[HSE06-D3//r2SCAN+rVV10] HBr adsorbed on GaN(10-10) with one OH on each top Ga and one H on each top N, coverage 1.01 per nm², reacted: split into Br (unbound) and H (on O), 1 Br-H bond opened (remark: not checked against measurements; other products may be lower): reactive chemisorption energy, gas-phase reference (negative = exothermic) = -1.17 eV
[RPBE-D3//r2SCAN+rVV10] acetylacetone (enol) adsorbed on bare tetragonal SrTiO3(001), TiO2-ended, coverage 0.83 per nm², reacted: split into C5H7O2 (on Ti) and H (on O), 1 O-H bond opened (remark: the real surface's reconstruction is left out; other products may be lower): reactive chemisorption energy, gas-phase reference (negative = exothermic) = -2.07 eV
[rev-vdW-DF2] Cp2Mg on the clean Ti(0001) surface, coverage 0.84 per nm², reacted: split into MgC10H6 (on Ti) and 4 × H (on Ti), 4 C-H bonds opened (remark: the same calculation in r2SCAN+rVV10 missed its lab check; the program warned about an electronic state; other products may be lower): reactive chemisorption energy, gas-phase reference (negative = exothermic) = -7.76 eV
[r2SCAN+rVV10] Si2Cl6 on clean β-Si3N4(0001), coverage 0.67 per nm², reacted: split into Si2Cl4 (on N and Si) and 2 × Cl (on Si), 3 Si-Cl bonds opened and 1 Si-Cl bond formed (remark: not checked against measurements; the surface is metastable, as it has a lower form; other products may be lower): reactive chemisorption energy, gas-phase reference (negative = exothermic) = -7.29 eV
[ωB97M-V//r2SCAN+rVV10] F2 on the (111) face of fluorinated bixbyite In2O3 with 3.4 bridging F/nm², coverage 0.56 per nm², reacted: split into 2 × F (on In), 1 F-F bond opened (remark: not checked against measurements; other products may be lower): reactive chemisorption energy, gas-phase reference (negative = exothermic) = -3.44 eV
[r2SCAN+rVV10] SiMe3Cl adsorbed on fluorinated anatase TiO2(001), with 4.7 terminal F per nm², coverage 0.78 per nm², reacted: split into SiC3H9 (on F) and Cl (on Ti), 1 Si-Cl bond opened (remark: not checked against measurements; the real surface's reconstruction is left out; other products may be lower): reactive chemisorption energy, gas-phase reference (negative = exothermic) = -0.95 eV
[vdW-DF2] MgCp2 adsorbed on bare TiN(111), ending in Ti, coverage 1.08 per nm², reacted: split into MgC10H6 (on Ti) and 4 × H (on Ti), 1 Mg-C and 4 C-H bonds opened (remark: the same calculation in r2SCAN+rVV10 missed its lab check; other products may be lower): reactive chemisorption energy, gas-phase reference (negative = exothermic) = -7.45 eV
[ωB97M-V//r2SCAN+rVV10] MeOH adsorbed on bare monoclinic ZrO2(001), coverage 0.93 per nm², reacted: split into CH3O (on Zr) and H (on O), 1 O-H bond opened (remark: the surface is metastable, as it has a lower form; other products may be lower): reactive chemisorption energy, gas-phase reference (negative = exothermic) = -2.53 eV
[r2SCAN+rVV10] F2 adsorbed on hydroxylated wurtzite ZnO(10-10), with 3.0 terminal OH, 3.0 bridging OH and 3.0 H2O per nm², coverage 0.75 per nm², reacted: split into OHF (with OH from the surface, unbound) and F (on Zn), 1 F-F bond opened (remark: not checked against measurements; other products may be lower): reactive chemisorption energy, gas-phase reference (negative = exothermic) = -2.27 eV
[r2SCAN+rVV10] H2O2 at the mono-H-terminated Si(110) surface, one H per topmost Si, coverage 0.80 per nm², reacted: split into 2 × OH (on Si), 1 O-O bond opened (remark: not checked against measurements; other products may be lower): reactive chemisorption energy, gas-phase reference (negative = exothermic) = -4.45 eV
[rev-vdW-DF2] ClF3 on unpassivated, bare Pd(111), coverage 0.95 per nm², reacted: split into Cl (on Pd) and 3 × F (on Pd), 3 Cl-F bonds opened (remark: the same calculation in r2SCAN+rVV10 missed its lab check): reactive chemisorption energy, gas-phase reference (negative = exothermic) = -5.79 eV
[HSE06-D3//r2SCAN+rVV10] GaMe3 adsorbed on AlN(0001), with three F for every four top Al atoms, coverage 1.00 per nm², reacted: split into GaC2H6 (on Al and F) and CH3 (on Al), 1 Ga-C bond opened (remark: not checked against measurements; the slab has an unscreened polarization field; other products may be lower): reactive chemisorption energy, gas-phase reference (negative = exothermic) = -3.10 eV